Computed values

Task: estimate the GGA-PBEsol result for the (101̄0) face of ε-tantalum mononitride (space group P6̄2m, #189) (12.0 Å thin film).
Answer: E_surf 3.0 J m⁻²

Task: estimate the PBE+D3 result for the (010) surface of BaSrBi (space group Imm2) (10.4 Å film).
Answer: WF 2.3 eV